the Σ41 (540)[001] symmetric tilt grain boundary in fcc Ag was studied in r2SCAN meta-GGA (remark: a lower structure may exist; may depend on the cell's size), where its shortest Ag-Ag distance equals 2.67 Å.